DFT results

[r²SCAN] TiAl (P4/mmm), cleavage on the (101) plane, L10 structure, cut between atomic planes 1.42 Å apart, with Ti and Al outermost on both sides: dangling-bond density of the as-cut surface = 53.1 per nm², longitudinal stiffness coefficient C_nnnn along the plane normal n = 261 GPa
[r²SCAN] C (Fd-3m), cleavage on the (311) plane, cut between atomic planes 0.80 Å apart: dangling-bond density of the as-cut surface = 28.6 per nm², longitudinal stiffness coefficient C_nnnn along the plane normal n = 1174 GPa